Al₃GaSc₄ in Cm / DFT (r2SCAN) / density of states within about 0.4 eV of the Fermi energy 0.858 states/eV per atom / highest phonon frequency at q = 0 for the cell used in the calculation 356.9 1/cm
Zn5AuCu2 in I4/mmm / DFT (r2SCAN) / volumetric mass density 9.881 g/cc / average nearest-neighbor distance 2.679 Å / lattice parameter a 5.388 Å / average nearest-neighbor distance at the 12-coordinate Zn site 2.684 Å
β-titanium tribromide in P6₃/mcm / DFT (LDA) (remark: doubtful: the average over energy may be far from the value at the Fermi level itself, and can even change the other way) / density of states within about 0.2 eV of the Fermi energy 1.408 states/eV per atom
Ca5STe4 in I-4m2 / PET-OMAD-S (machine-learned potential) / mean atomic volume 37.2 Å3/atom